First-principles data

With r2SCAN, we obtain for a Si_Zr-Si_Zr pair in baddeleyite (O2Zr) (charge 0) (remark: such values missed their lab check, which had only other elements) an initial-state Zr 3d binding-energy shift from the perfect crystal (one atom 3.1 Å from the defect's centre) of 0.26 eV, an initial-state Zr 3d binding-energy shift from the perfect crystal (one atom 4.0 Å from the defect's centre) of -0.07 eV and an initial-state Zr 3d binding-energy shift from the perfect crystal (one atom 5.4 Å from the defect's centre) of 0.46 eV.
With r2SCAN, we obtain for a La_Zr-Ga_Hf pair in ordered Hf0.5Zr0.5O2 [Pc] (polar orthorhombic phase, Hf and Zr in alternate (001) planes, charge -2) (remark: such values missed their lab check, which had only other elements) an initial-state Zr 3d binding-energy shift from the perfect crystal (one atom 4.7 Å from the defect's centre) of -0.46 eV.